DFT results

With r2SCAN meta-GGA, we obtain for Fe4MoTa (space group P-3m1) a computed band gap with spin-orbit coupling of 0.00 eV.
Calculations on Au6Ti5Zn (space group Immm) with r2SCAN meta-GGA yield a computed band gap with spin-orbit coupling of 0.00 eV.
With r2SCAN meta-GGA, we obtain for Sr2Ir2Al (space group Immm) a computed band gap with spin-orbit coupling of 0.00 eV.
Calculations on Cu2LaPt3 (space group P6/mmm) with r2SCAN meta-GGA yield a computed band gap with spin-orbit coupling of 0.00 eV.
With HSE06 hybrid DFT, we obtain for Sn3TeSe2 (space group P-3m1) a computed band gap with spin-orbit coupling of 0.14 eV.
Calculations on BaBi2CaHg (space group Cmc2_1) with r2SCAN+rVV10 yield a computed band gap with spin-orbit coupling of 0.00 eV.
Calculations on CrMn4Ta (space group F-43m) with r2SCAN meta-GGA yield a computed band gap with spin-orbit coupling of 0.00 eV.
Calculations on Y3SbSe2 (space group Immm) with HSE06 hybrid DFT yield a computed band gap with spin-orbit coupling of 0.00 eV.
With r2SCAN+rVV10, we obtain for I7Rb4Te (space group C2/m) a computed band gap with spin-orbit coupling of 0.00 eV.
With r2SCAN meta-GGA, we obtain for Fe2UZn20 (space group Fd-3m) a computed band gap with spin-orbit coupling of 0.00 eV.
Calculations on BaMg2PtAl (space group P4/mmm) with r2SCAN meta-GGA yield a computed band gap with spin-orbit coupling of 0.00 eV.
Calculations on AuCuTa2 (space group Pmm2) with r2SCAN meta-GGA yield a computed band gap with spin-orbit coupling of 0.00 eV.